Computed values

We ran DFT-PBEsol on a (110) film of FePt (about 11 Å thick ({100} on the underlying cubic axes), with Ni for the outermost Fe) and found that its net magnetic moment μ is 1.26 μB/atom.
We ran vdW-DF on Fe2Cr [P-3m1, No. 164] and found that its net magnetic moment μ is 1.21 μB/atom.
When VHfO4 [Cmmm, No. 65] is calculated with DFT-PBE, the net magnetic moment μ is 0.17 μB/atom.
When As2FeAlO6 [R3m, No. 160] is calculated with DFT-PBE, the net magnetic moment μ is 0.50 μB/atom.
When Zn2CuAs2O8(001) [P-1, No. 2] (18.8 Å thick film) is calculated with r²SCAN+D3(BJ), the net magnetic moment μ is 0.08 μB/atom.
We ran DFT-PBEsol on B27 FeB(001) (9.9 Å thick film) and found that its net magnetic moment μ is 0.77 μB/atom.
When a two-dimensional crystal of VSe2 [P-3m1, No. 164] (thickness of 4 layers) is calculated with DFT-PBEsol, the net magnetic moment μ is 0.10 μB/atom.
When a (100)-oriented film of MnP (ca. 8 Å thick, outermost phosphorus exchanged for tellurium) is calculated with DFT (LDA), the net magnetic moment μ is 1.14 μB/atom.
When a (100) film of LaMnAs (about 8 Å thick (on the ordered crystal's own axes)) is calculated with DFT-PBE, the net magnetic moment μ is 0.59 μB/atom.
We ran DFT-PBEsol on Fe4HfMnO8 [F-43m] (remark: not the ground state) and found that its net magnetic moment μ is 1.47 μB/atom.
We ran DFT-r2SCAN on Ni2Co [P-3m1, No. 164] and found that its net magnetic moment μ is 1.06 μB/atom.
When CoCd3Se4 [Amm2, No. 38] is calculated with DFT-PBE, the net magnetic moment μ is 0.38 μB/atom.